According to hybrid DFT (HSE06), HfNb₂TiO₈ (No. 6) has a density of states within about 0.4 eV of the Fermi level of 0.155 states/eV per atom.
According to PET-MAD-S 1.6 (machine-learned potential), B₄AlSb₃As₂ (No. 44) has a bulk modulus of 95 GPa.